Computed values

[binary-encounter-Bethe (BEB) theory on Hartree-Fock orbitals with an ωB97M-V threshold] gaseous SiMe3(CF3), name: trimethyl(trifluoromethyl)silane (remark: not checked against measurements): 12 eV total electron ionisation (EI) cross-section = 0.187 Å², 15 eV total electron ionisation (EI) cross-section = 0.982 Å², 20 eV total electron ionisation (EI) cross-section = 3.77 Å², 30 eV total electron ionisation (EI) cross-section = 8.84 Å², 50 eV total electron ionisation (EI) cross-section = 13.7 Å², 70 eV total electron ionisation (EI) cross-section = 15.1 Å²